Computed values

formula & symmetry & system & theory & remark & result & lab value \\
\hline
CrSeBr (chromium selenide bromide) & C2/m & collinear up-up-down state & DFT-PBEsol & - & largest atomic spin magnetic moment 3.170 μ_B; energy relative to the ferromagnetically initialized state 88.93 meV per Cr atom & - \\
Mg$_{3}$BeS$_{4}$ & I-42m & - & DFT-PBEsol & - & volume 20.2 Å³/atom & - \\
WUN$_{4}$ & P4/mmm & +1% biaxial strain parallel to (001) & DFT-HSE06 & - & volume 10.9 Å³/atom & - \\
Zn$_{2}$MgO$_{3}$ & I-4m2 & +2% biaxial strain parallel to (110) & DFT-PBEsol & without LO-TO splitting & ω$_{max}$(Γ) 580 cm^-1 & - \\
C$_{10}$H$_{22}$Cl$_{4}$Se$_{2}$Sn & C2/c & under an applied pressure of 2 GPa & HSE06+D3 & doubtful & direction-averaged hole mass m$_{h}$ (harmonic mean) 5.188 m_0 & - \\
GaSc$_{5}$Te$_{4}$ & I4/m & - & DFT-PBEsol & - & electronic density of states near the Fermi level (within about 0.2 eV) 0.494 states/eV per atom & - \\
Ni$_{3}$PdMn$_{3}$Fe$_{7}$ & P4mm & - & DFT-r2SCAN & doubtful; without LO-TO splitting & ω$_{max}$(Γ) 303 cm^-1 & - \\
Mo2Ni & I4/mcm & -1.6% biaxial strain in the (001) plane & DFT-r2SCAN & - & lattice parameter a 5.827 Å; unit-cell parameter c 4.857 Å; calculated density 10.09 g/cm3; mean nearest-neighbor separation 2.471 Å; smallest first-neighbour distance of molybdenum 2.492 Å; longest Mo bond length in the first coordination shell 2.526 Å & - \\
SrBrCl & Cmmm & - & PET-MAD-S 1.6 (machine-learned potential) & without LO-TO splitting & ω$_{max}$(Γ) 225 cm^-1 & - \\
hexagonal lanthanum(III) oxide & - & strained +3% in shear between [1-100] and [0001] & r2SCAN+SOC & - & theoretical energy gap 4.19 eV & unstrained La2O3 (P-3m1): band gap = 6.0 eV (approximate) \\
PtZrSi & P6$_{3}$mc & - & DFT (LDA) & - & electronic density of states near the Fermi level (within about 0.2 eV) 0.255 states/eV per atom & - \\
Zr$_{2}$WS$_{4}$Se$_{2}$ & P-6m2 & - & optPBE-vdW & - & electronic density of states near the Fermi level (within about 0.2 eV) 0.403 states/eV per atom & - \\